[r2SCAN] YScCu4 in Immm: formation energy = -0.20 eV/atom
[r2SCAN] Y4CPS2 in P2/m: formation energy = -1.82 eV/atom
[r2SCAN] Sc5HfRh4 in P4/mmm: formation energy = -0.83 eV/atom
[r2SCAN] Ca2PtSi2 in C2/m: formation energy = -0.85 eV/atom
[r2SCAN] Fe3Pd5 in Cmmm: formation energy = -0.13 eV/atom
[r2SCAN] Cs7Ca4(N3)15 in P-1: formation energy = -0.20 eV/atom
[r2SCAN] Cs2NaCaF6 in Fm-3m: formation energy = -3.00 eV/atom
[r2SCAN] La2Ir3CuSi4 in P-4m2: formation energy = -0.93 eV/atom
[r2SCAN+U+rVV10] (H3O)Fe(AsF6)2F in Pnma: formation energy = -2.12 eV/atom
[r2SCAN+U] K2AcPu3O12 in C2/m: formation energy = -2.66 eV/atom
[r2SCAN+rVV10] SOCl2 in P21/c: formation energy = -0.70 eV/atom
[r2SCAN+rVV10] PdSe2 in Cmce: formation energy = -0.30 eV/atom